First-principles data

[DFT-PBEsol] tetragonal MgTiNi2Bi2 (space group I-42d, No. 122) (remark: doubtful: the gap is so narrow that the bands may be inverted): electron effective mass = 0.72 m_0
[rVV10] W5S7Se3 (space group Cm), sheet, 1 layer: electron effective mass = 0.33 m_0
[PBEsol+D3] Li8O2BrCl3 (space group Amm2): electron effective mass = 0.47 m_0
[DFT-PBEsol] monoclinic Zn5In2TeSe7 (space group Cm, No. 8): electron effective mass = 0.09 m_0
[TASK] orthorhombic AgCuGa2Se4 (space group Amm2, No. 38): electron effective mass = 0.12 m_0
[DFT-HSE06] monoclinic ordered MoS0.5Te1.25Se0.25 (space group Pm, No. 6): electron effective mass = 0.56 m_0
[r2SCAN+rVV10+SOC] trigonal MgPb2SSe2 (space group P3m1, No. 156): electron effective mass = 0.30 m_0
[DFT-r2SCAN] orthorhombic InSb3S6 (space group Cmc21, No. 36) (remark: doubtful): electron effective mass = 0.67 m_0
[HSEsol] BaSr2Mg3O6 (space group C2): electron effective mass = 0.41 m_0
[DFT-HSE06] SrTiF6 (space group Fm-3m) (remark: doubtful): electron effective mass = 4.95 m_0
[PBEsol+D3] rhombohedral CsClF6 (space group R-3m, No. 166) (remark: doubtful): electron effective mass = 2.27 m_0
[DFT-PBEsol] rhombohedral Li3VS3Se (space group R3m, No. 160): electron effective mass = 2.08 m_0
[DFT-HSE06] triclinic Zn12SbAs7O24 (space group P1, No. 1): electron effective mass = 2.89 m_0
[DFT-r2SCAN] Mg2Pb3Se3TeS (space group Imm2): electron effective mass = 0.27 m_0
[DFT-r2SCAN] trigonal ordered Rb0.5K0.5AgTe (space group P-3m1, No. 164): electron effective mass = 0.11 m_0
[LAK] hexagonal NaSrBi (space group P-62m, No. 189): electron effective mass = 0.06 m_0
[DFT-r2SCAN] monoclinic ordered Sc2Te0.75Se2.25 (space group C2, No. 5) (remark: doubtful): electron effective mass = 0.47 m_0
[DFT-PBEsol] monoclinic Ba2CPNBr2 (space group Cm, No. 8) (remark: doubtful): electron effective mass = 1.23 m_0
[optB88-vdW] triclinic ordered PtTeSe1.5S2.5 (space group P1, No. 1) (remark: doubtful: the gap is so narrow that the bands may be inverted): electron effective mass = 0.39 m_0
[DFT (LDA)] monoclinic ordered ZrSnS3.5Se0.5 (space group Pm, No. 6), two-dimensional structure, layer count 1 (remark: doubtful: the gap is so narrow that the bands may be inverted): electron effective mass = 0.50 m_0
[DFT (LDA)] rhombohedral ordered GeS0.4Se0.4Te0.2 (space group R3m, No. 160) (remark: doubtful: the gap is so narrow that the bands may be inverted): electron effective mass = 0.41 m_0
[r2SCAN+rVV10] BaSrLa2CoTe2O12 (space group R3): electron effective mass = 4.32 m_0
[vdW-DF] monoclinic Tl4ZrSe4 (space group C2/m, No. 12) (remark: doubtful): electron effective mass = 0.60 m_0
[rVV10] rhombohedral CoO8Cl2 (space group R-3, No. 148), two-dimensional structure, layer count 1 (remark: doubtful): electron effective mass = 6.96 m_0